With DFT-r2SCAN, we obtain for a (011) slab of LiHfO(AsO4) (#62) (remark: perhaps lowered by a distortion) a surface energy σ of 1.01 J/m2.

Calculations on a (0001) slab of CsHg2AlTe4 (#152) with DFT-r2SCAN (remark: may be polar) yield a surface energy σ of 0.30 J/m2.

With DFT-r2SCAN, we obtain for a (102) slab of Sc2Pt2GeTe (#122) (remark: may be polar) a surface energy σ of 1.30 J/m2.

Calculations on a (001) slab of ZnAl6Si2 (#12) with r2SCAN+rVV10 yield a surface energy σ of 0.96 J/m2.

With DFT-r2SCAN, we obtain for a (11-20) slab of Ba3Y4O9 (#182) a surface energy σ of 1.11 J/m2.

With DFT-r2SCAN, we obtain for the (101) surface of Ni3Rh8 (C2/m) a surface energy σ of 2.57 J/m2.

With DFT-r2SCAN, we obtain for a (100) slab of LiCa3Ni8O16 (#6) a surface energy σ of 1.15 J/m2.

Calculations on a (111) slab of PtCu3 (#221) with DFT-r2SCAN yield a surface energy σ of 1.61 J/m2.

With DFT-r2SCAN, we obtain for a (100) slab of NaCoPtO4 (#62) (ISPIN = 1) a surface energy σ of 0.72 J/m2.

With DFT-r2SCAN, we obtain for a (310) slab of Tl3TaO4 (#217) (remark: perhaps lowered by a distortion) a surface energy σ of 0.18 J/m2.

With DFT-r2SCAN, we obtain for a (201) slab of Sc2WO6 (#136) a surface energy σ of 1.21 J/m2.

With r2SCAN+rVV10, we obtain for the (011) surface of PF3 (Pnma) a surface energy σ of 0.08 J/m2.

Calculations on a (010) slab of Na3CuSn2Ge2 (#59) with DFT-r2SCAN yield a surface energy σ of 0.31 J/m2.

With DFT-r2SCAN, we obtain for a (11-20) slab of Co2PtAl3 (#164) a surface energy σ of 1.84 J/m2.

With DFT-r2SCAN, we obtain for a (201) slab of AgInS2 (#92) a surface energy σ of 0.41 J/m2.

With DFT-PBEsol, we obtain for the (100) surface of Ni3ZnAlGe5 (Immm) (no spin) a surface energy σ of 1.12 J/m2.

Calculations on a (010) slab of KSr2Bi (#63) with r2SCAN+rVV10 yield a surface energy σ of 0.39 J/m2.

With r2SCAN+rVV10, we obtain for a (01-18) slab of MgSi2P2Cl2 (#166) a surface energy σ of 0.64 J/m2.

With DFT-r2SCAN, we obtain for a (201) slab of ZrNb7 (#123) a surface energy σ of 2.07 J/m2.

With DFT-r2SCAN, we obtain for a (131) slab of Sc5O6 (#12) a surface energy σ of 1.15 J/m2.

Calculations on a (001) slab of Li5CaLaTe2 (#129) with DFT-r2SCAN yield a surface energy σ of 0.32 J/m2.

With DFT-r2SCAN, we obtain for a (041) slab of Be2Ge3O8 (#31) a surface energy σ of 1.33 J/m2.

Calculations on the (10-13) surface of W2Si3As3TeS3 (P-6) with r2SCAN+rVV10 (remark: may be polar) yield a surface energy σ of 0.89 J/m2.

With DFT-r2SCAN, we obtain for a (0001) slab of ZrW2N4 (#162) a surface energy σ of 2.09 J/m2.

Calculations on a (120) slab of Ti2MoSi (#40) with DFT-r2SCAN yield a surface energy σ of 2.14 J/m2.

With r2SCAN+rVV10, we obtain for the (920) surface of Zn6GaAlSb4Te5 (P21) (remark: may be polar) a surface energy σ of 0.56 J/m2.

Calculations on a (130) slab of MgBe4Se5 (#82) with r2SCAN+rVV10 yield a surface energy σ of 0.76 J/m2.

Calculations on the (001) surface of Hf4Zr6Ir9AuGe2Sb8 (Cm) with r2SCAN+rVV10 (remark: may be polar) yield a surface energy σ of 1.98 J/m2.

With DFT-r2SCAN, we obtain for a (110) slab of LiRhGeO4 (#74) a surface energy σ of 1.30 J/m2.

Calculations on the (01-12) surface of LuCuZnAs2 (P3m1) with DFT-r2SCAN yield a surface energy σ of 0.69 J/m2.

Calculations on a (130) slab of Gd2Mn2Ni5Cu3 (#63) with DFT-r2SCAN yield a surface energy σ of 1.80 J/m2.

Calculations on a (331) slab of VIrGe (#216) with DFT-r2SCAN (remark: may be polar) yield a surface energy σ of 2.28 J/m2.